DFT results

Formula & Symmetry & Functional & Mean distance from In to its 16 nearest neighbours [Å] \\
\hline
MgIn3Pt4Zn4 & Pmm2 & PBEsol & 3.086 \\